Simulation summary

Calculations on In2GaAs3 (space group C2/m) (under biaxial strain of -2% in the (001) plane) with DFT (PBEsol) (remark: doubtful) yield a shortest distance from Ga to its first shell of neighbours of 2.724 Å and a longest distance from Ga to its first shell of neighbours of 3.299 Å. Calculations on C10H24N2NiO6 (space group C2) (at 3 GPa) with SCAN yield a largest spin moment on one atom of 1.673 μB. With HLE16, we obtain for CdFeC2O6 (space group R-3) (moments aligned ferromagnetically) a largest spin moment on one atom of 3.682 μB. Calculations on PbAs2O6 (space group P-31m) with MACE-MPA-0 (machine-learned potential) yield a volume of 13.3 Å³ per atom. Calculations on Mo4GeC2As (space group P-6m2) with hybrid DFT (HSE06) yield a calculated band gap of 0.00 eV. With DFT (PBEsol), we obtain for Pt3Fe4 (space group I4/mmm) a calculated band gap of 0.00 eV. Calculations on Ti4AuC2As (space group P-6m2) with DFT (PBEsol) yield a volume of 13.3 Å³ per atom. With r2SCAN+SOC, we obtain for Fe5Ga (space group P4/mmm) (constrained to the Fe5Si lattice) a density of states within about 0.2 eV of the Fermi level of 0.547 states/eV per atom, a largest spin moment on one atom of 2.730 μB and a largest orbital moment on one atom, in size of 0.045 μB. With r2SCAN+rVV10, we obtain for hafnium triselenide (HfSe3) (space group Cmcm) (remark: doubtful: it includes the strain energy of another functional's geometry) a formation energy of -1.17 eV per atom. With hybrid DFT (HSE06), we obtain for Pb4N2HBr (space group R-3m) a calculated band gap of 0.00 eV. Calculations on C6H2B2Cl2Se4 (space group P-1) (-2% biaxial strain in the (001) plane) with DD-r2SCANH yield a calculated smallest direct gap of 4.992 eV. With v2-sregTM, we obtain for MgPd4O8 (space group R-3m) a density of states within about 0.4 eV of the Fermi level of 0.614 states/eV per atom.